When Na5Mn3Sb2O10 (P1, No. 1) is calculated with r²SCAN+U, with PBEsol+U's ε∞, the highest Γ-point phonon frequency including LO–TO splitting is 620 1/cm and the static birefringence is 1.859.
We ran PBE0 on Cs3Sn2I7 (I4/mmm) and found that its computed bandgap energy is 1.6 eV.
We ran r²SCAN+DMFT at 600 K with a fixed double counting, paramagnetic, with an assumed rate for phonons on TaMn3Ni12 (P4/mmm, No. 123) and found that its ρ_DMFT(600 K) is 124 μΩ·cm and its DMFT Seebeck coefficient at 600 K is 26.3 uV/K.
When Bi2FeO6 (P-1, No. 2) is calculated with r2SCAN meta-GGA, the computed bandgap energy is 1.1 eV.